According to HSE06-D3(BJ)//r²SCAN+rVV10, the ligand transfer F* + AlCl(CH3)2 → Cl* + AlF(CH3)2, which hands Cl to a top Hf atom (originally bonded to 6 F) on HfF4(100) (1.52 nm² cell) (remark: not checked against measurements) has an energy of the lowest-energy bound state located relative to the separated reactants of -1.91 eV and a reaction energy from the deepest bound state found to the separated products of 1.91 eV.